Calculated properties

| crystal | space group | system | method | R at 589 nm [%] | index of refraction n for 589 nm light | extinction coefficient κ (λ = 589 nm) | index of refraction n for 193 nm light | extinction coefficient κ (λ = 193 nm) |
|---|---|---|---|---|---|---|---|---|
| Ti2PSb | P6_3/mmc, No. 194 | +1% axial strain in the [11-20] direction | DFT-r2SCAN | 42.80 | 3.229 | 2.167 | 1.793 | 2.323 |